compound	case	functional	remark	Ir 4f7/2 BE (vs. E_F, one-point calibration to experiment) [eV]	Ir 4f7/2 core-level shift with respect to the substrate line [eV]
bare Ir(111)	surface Ir atom (bonded to 9 Ir, and to Al of the adsorbate; level with the adsorbate-free surface's top heavy atom) beside the adsorbed product of the step AlHMe2 → AlMe2* + H*, coverage 0.98 per nm²	PBEsol ΔSCF on r²SCAN+rVV10 geometries	its lab check passed, but had no case like this; the product may have lower forms	60.31	-0.49